Computed values

r²SCAN+SOC run on Hf5Ga2C3 in C2/m, P substituting for C (site 2 of 2), 1 in 9 (remark: doubtful: it includes the strain energy of another functional's geometry) finished: substitution energy E_sub = 0.7 eV
r²SCAN+D3(BJ)-ATM run on orthorhombic ordered InP0.5As0.25Sb0.25 in Pmm2, oxygen atom occupying a phosphorus lattice site (site 3 of 3), 1 in 8 (remark: doubtful: the moment doesn't fit the electron count, so bands are partly filled on this k-mesh) finished: net spin magnetic moment per cell = 0.556 μB, highest spin moment of any atom = 0.025 μB